Simulation summary

compound & case & functional & remark & Fermi contact coupling of 1H at the atom carrying the most spin, charge state 0 [MHz] \\
\hline
interstitial hydrogen close to the interface between pseudomorphic Al$_{0.5}$Ga$_{0.5}$N and GaN(0001) & in the GaN layer, 5.3 Å from its Ga-polar (0001) boundary with Al$_{0.5}$Ga$_{0.5}$N (interface 1), +1 state bonded to 1 N, -1 state to 3 Ga & HSE06 & one site in one model; this method missed its lab check & 1200.1 \\
near-interface H interstitial in the nitrided SiO$_2$/4H-SiC(11$\bar{2}$0) stack & site in a-SiO$_2$ at 2.3 Å from interface no. 1, bound to 1 N in the +1 state and to 1 Si in the -1 state & HSE06 & one site in one model; this method missed its lab check & 1473.9 \\